Calculations on the titanium silicide Ti$_{2}$Si (space group P-62m) with r2SCAN yield an average volume per atom of 15.7 Å3/atom.

With r2SCAN, we obtain for Ti replacing Y (TiY) (site 1 of 2) in hexagonal YGaO$_{3}$ (space group P6$_{3}$cm) (1 out of 6) (remark: doubtful: the run may have ended in a false, metastable or unconverged electronic or spin state) a total spin moment per cell of 0.938 μ_B and a maximum spin magnetic moment on a single atom of 0.757 μ_B.

Calculations on the (11-20) surface of LaIrNi2 (space group R3m) (8.4 Å film) with r2SCAN yield a surface formation energy of 1.73 J/m².

With r2SCAN, we obtain for Mg2Cd4Y3Ag3 (space group Imm2) an average volume per atom of 21.6 Å3/atom.

Calculations on the (100) surface of Pt$_{5}$Al intermetallic (space group C2/m) (slab thickness = 11.5 Å) with r²SCAN+SOC yield a density of states within about 0.2 eV of the Fermi energy of 0.761 states/eV per atom.

Calculations on VW3Pd2 (space group P4mm) with PBEsol yield a ρ of 15.21 g/cm3, a ⟨d$_{NN}$⟩ of 2.656 Å, an avg. distance from V to its 8 NNs of 2.677 Å and an avg. distance from W to its 8 NNs of 2.680 Å.

Calculations on Al replacing Ge (AlGe) in calcium yttrium gold germanide CaYAuGe (space group F-43m) (1 out of 8) with PBEsol yield a density of states within about 0.4 eV of the Fermi energy of 0.351 states/eV per atom.

Calculations on Ge replacing Ti (GeTi) in AlB2-type TiB$_{2}$ (1 out of 8) with rMS-RPBEl (remark: doubtful: it includes the strain energy of another functional's geometry) yield a ΔE$_{sub}$ of 6.87 eV.